| Crystal | Space group | Case | Functional | Remark | ⁷³Ge Fermi contact hyperfine interaction [MHz] | Uniaxial part (A∥ − A_iso)/2 of the Ge-73 hyperfine tensor [MHz] |
|---|---|---|---|---|---|---|
| zinc-blende SiGe | - | nearest-neighbor F_i–O_i pair, an ordered alloy, charge 0, spin 1/2, about Cs symmetry, nucleus: Ge with 3 Si at 2.38 to 2.40 Å and 1 O at 2.61 Å, with the most spin | hybrid DFT (HSE06) | this charge is never the stable one; sensitive to the k-mesh; the isotropic part lacks core polarization | -72.4 | -20.3 |
| diamond-cubic Ge | Fd-3m | Cr on Ge's site, at the measured lattice, charge -1, spin 3/2, about C3v symmetry, nucleus: Ge with 4 Ge at 2.43 to 2.45 Å, 6.12 Å from the atom with the most spin, mean of 3 alike | hybrid DFT (HSE06) | may be spin-contaminated; sensitive to the k-mesh; the isotropic part lacks core polarization | -2.58 | -0.04 |
| quartz-type GeO2 | - | nearest-neighbor F_O–V_Ge pair, charge 0, spin 1/2, about C1 symmetry, nucleus: Ge with 4 O at 1.74 to 1.77 Å, 1.77 Å from the atom with the most spin | PBEsol on HSE06 geometries | the isotropic part lacks core polarization | 25.3 | -0.51 |